formula; theory; remark; harmonic-oscillator adsorption free energy at 10 Pa, 200 °C [eV]; harmonic-oscillator adsorption free energy at 10 Pa, 300 °C [eV]; harmonic-oscillator adsorption free energy at 10 Pa, 400 °C [eV]
CH3CHCHC(CH3)O adsorbed on Al/Cu-terminated η2-CuAl(001) (axes b < c < a); optB88-vdW//rev-vdW-DF2; the same calculation in rev-vdW-DF2 missed its lab check on binding energies; -1.52; -1.21; -0.92